Crystal  Space group  Case  Method  Remark  Result
Li$_2$SiS$_3$  No. 9  -  DFT (PBEsol)  -  average ε$_∞$ 4.470; zero-frequency electronic refractive index (directional average) 2.114
Ba4SbBr5  Immm  -  vdW-DF-cx  -  electron effective mass m* 0.40 m₀
CaSbAsO$_6$  No. 149  -  DFT (PBEsol)  -  formation energy per atom -1.89 eV atom⁻¹
MoV$_2$S$_6$  No. 148  on the lattice of MoSn2S6  rVV10  -  mean distance to the closest neighbouring atom 2.353 Å; average nearest-neighbor distance at the 6-coordinate V site 2.508 Å
Ba$_2$Li  No. 140  -  HSE06 hybrid DFT  -  cell volume per atom 53.7 Å³ per atom
MgZn$_2$SSe$_2$  No. 44  -  DFT (PBEsol)  -  cell volume per atom 22.5 Å³ per atom
TaWVC$_3$  No. 146  -  PET-OMAD-S (machine-learned potential)  without LO-TO splitting  top zone-centre optical mode 642 cm-1
MnRh$_2$Al$_3$  No. 123  +3% biaxial strain in the (110) plane  PBEsol+DMFT  -  long-time d-shell moment in the paramagnet (maximum over sites) 2.785 Bohr magnetons; largest instantaneous d-shell magnetic moment 3.118 Bohr magnetons
CoCuAl$_2$  No. 225  on the lattice of IrCuAl2  WC  doubtful  net magnetic moment μ 0.00 μB/atom
Ga5As4Sb  I-4  -  r2SCAN0  -  calculated min. direct gap 1.976 eV
Y$_3$Au$_3$Ag$_3$Al$_2$Ga  No. 44  -  HSE06 hybrid DFT  -  formation energy per atom -0.57 eV atom⁻¹
monoclinic ZrTaGe2Si2  C2/m  -  DFT (PBEsol)  without LO-TO splitting  top zone-centre optical mode 283 cm-1